First-principles data

[BLYP] Ag2 Cr2 O7 (P1̄), Mo_Cr (site 1 of 2), substituted fraction x = 1/8 (remark: doubtful: it includes the strain energy of another functional's geometry): substitutional energy = -0.7 eV
[DFT-LDA] Ga1 Mg8 (I4/mmm), Sn_Ga, substituted fraction x = 1/8 (remark: doubtful: it includes the strain energy of another functional's geometry): substitutional energy = -0.2 eV
[SevenNet-l3i5 (machine-learned potential)] Ca1 O6 Te1 Zr1 (P312), H_O, substituted fraction x = 1/18: substitutional energy = 3.4 eV
[PET-OMat-S (machine-learned potential)] As3 Ga8 P5 (P1), Ge_As (site 3 of 3), substituted fraction x = 1/6: substitutional energy = 1.1 eV
[r²SCAN] Al9 Co2 Sr1 (P6/mmm), Zn_Co, substituted fraction x = 1/4: substitutional energy = 2.9 eV
[PBEsol+SOC] As2 Cd1 Cs2 Sr1 (P4̄m2), Rb_Cs, substituted fraction x = 1/8: substitutional energy = 0.1 eV
[r²SCAN+rVV10+SOC] Mo2 S1 Se2 Te1 (Cm), Bi_Te (site 2 of 2), substituted fraction x = 1/4 (remark: doubtful: it includes the strain energy of another functional's geometry): substitutional energy = 1.4 eV
[BEEF-vdW] Al2 Ni1 (I4/mmm), Si_Al (10-fold site), substituted fraction x = 1/20 (remark: doubtful: it includes the strain energy of another functional's geometry): substitutional energy = 0.0 eV